orthorhombic SiO₂ [Pna2₁], (010) slab, slab thickness = 14.3 Å | DFT (PBE) | surface energy: 1.89 J/m²; vs expt.: SiO2 (amorphous): mean surface energy = 0.27 J/m² (surface enthalpy)
cubic MoSi [P2₁3], (001) slab, slab thickness = 9.8 Å | DFT (PBE) | surface energy: 2.19 J/m²
rhombohedral Fe₂S₃ [R-3c], (0001) slab, slab thickness = 4.7 Å | DFT (PBE) (remark: doubtful) | surface energy: 0.79 J/m²
cubic NiSi₂ [Fm-3m], (110) slab, slab thickness = 9.5 Å | DFT (PBE) (remark: doubtful: it includes the strain energy of another functional's geometry) | surface energy: 1.17 J/m²
monoclinic In₂Al₅ [C2/m], (100) slab, slab thickness = 13.4 Å | PBEsol+D3(BJ) (remark: doubtful: it includes the strain energy of another functional's geometry) | surface energy: 1.30 J/m²
2H-GaP, (11-20) slab, slab thickness = 9.6 Å | DFT (LDA) | surface energy: 0.88 J/m²; vs expt.: GaP (F-43m): surface energy = 2.6 J/m² (single crystal, (100) face, indentation bend fracture)
hcp Ru [P63/mmc], (0001) surface, 6.4 Å film | DFT (PBE) (remark: doubtful: it includes the strain energy of another functional's geometry) | surface energy: 2.54 J/m²
monteponite (CdO), (001) slab, slab thickness = 7.2 Å | DFT (PBEsol) (remark: doubtful: it includes the strain energy of another functional's geometry) | surface energy: 0.75 J/m²; vs expt.: CdO (Fm-3m): mean surface energy = 0.5 J/m² (rough surface enthalpy from heat of dissolution of powder, heat of solution calorimetry)